Simulation summary

When melilite-type strontium zinc silicate is calculated with r²SCAN, the effective mass of electrons in the (001) plane is 0.44 m0 and the effective electron mass in the c direction is 0.50 m0.
We ran r²SCAN+U on rhombohedral MoSiP3O11 [R-3c] and found that its effective mass of electrons in the (001) plane is 14 m0.